r2SCAN run on tetragonal RuRhPd [P4/nmm, #129] finished: interband ε2 (3 eV) = 17, interband ε2 (5 eV) = 4.0
r2SCAN run on Ca3PdAu8 [R3m] finished: interband ε2 (0.5 eV) = 62, interband ε2 (0.75 eV) = 46, interband ε2 (1 eV) = 42, interband ε2 (1.25 eV) = 27, interband ε2 (1.5 eV) = 16, interband ε2 (2 eV) = 9.9
r2SCAN run on tetragonal Y5Ag2Bi [I4/mcm, #140] finished: interband ε2 (0.5 eV) = 56, interband ε2 (0.75 eV) = 50, interband ε2 (1 eV) = 39, interband ε2 (1.25 eV) = 25, interband ε2 (1.5 eV) = 18, interband ε2 (2 eV) = 11
r2SCAN run on orthorhombic PdPt4Au2 [Cmmm, #65] finished: interband ε2 (3 eV) = 11, interband ε2 (5 eV) = 4.8
r2SCAN run on BaPt2Zn3 [C2/m] finished: interband ε2 (3 eV) = 11, interband ε2 (5 eV) = 4.6
r2SCAN run on TiCrPt6 [P4/mmm] finished: interband ε2 (3 eV) = 24, interband ε2 (5 eV) = 6.1
r2SCAN run on Sr2Pt3Ga4Ge [P-4m2] finished: interband ε2 (3 eV) = 6.6, interband ε2 (5 eV) = 6.2
r2SCAN run on Y2IrCu [Fm-3m] finished: interband ε2 (0.5 eV) = 56, interband ε2 (0.75 eV) = 62, interband ε2 (1 eV) = 19, interband ε2 (1.25 eV) = 11, interband ε2 (1.5 eV) = 10, interband ε2 (2 eV) = 8.7
r2SCAN run on ScHfZr4 [Immm] finished: interband ε2 (3 eV) = 24, interband ε2 (5 eV) = 7.6
r²SCAN+rVV10 run on hexagonal LaPtSb [P63mc, #186] finished: interband ε2 (0.5 eV) = 13, interband ε2 (0.75 eV) = 6.0, interband ε2 (1 eV) = 4.8, interband ε2 (1.25 eV) = 36, interband ε2 (1.5 eV) = 30, interband ε2 (2 eV) = 17
r2SCAN run on cubic WSi [P213, #198] finished: interband ε2 (3 eV) = 19, interband ε2 (5 eV) = 12
r2SCAN run on orthorhombic LaMgAuAl2 [Imm2, #44] finished: interband ε2 (0.5 eV) = 46, interband ε2 (0.75 eV) = 41, interband ε2 (1 eV) = 29, interband ε2 (1.25 eV) = 23, interband ε2 (1.5 eV) = 27, interband ε2 (2 eV) = 20
r2SCAN run on La2Rh3AgAs4 [P-4m2] finished: interband ε2 (3 eV) = 11, interband ε2 (5 eV) = 8.1
r2SCAN run on tetragonal Pd2In2Bi [P4/mbm, #127] finished: interband ε2 (0.5 eV) = 60, interband ε2 (0.75 eV) = 55, interband ε2 (1 eV) = 51, interband ε2 (1.25 eV) = 54, interband ε2 (1.5 eV) = 33, interband ε2 (2 eV) = 23
r2SCAN run on orthorhombic Ta3SiC [Cmcm, #63] finished: interband ε2 (3 eV) = 16, interband ε2 (5 eV) = 12
r2SCAN run on orthorhombic V3Mo3Si2 [Pmm2, #25] finished: interband ε2 (3 eV) = 26, interband ε2 (5 eV) = 9.8